1. interstitially incorporated In in amorphous Y$_{2}$O$_{3}$, charge +1, mean over cells: r²SCAN (remark: not checked against measurements; a learned potential made the glass) energy barrier to migrate 10 Å from the most stable site 3.85 eV
2. interstitially incorporated W in amorphous LaAlO$_{3}$, charge 0, mean over cells: r²SCAN (remark: not checked against measurements; a learned potential made the glass) energy barrier to migrate 10 Å from the most stable site 2.79 eV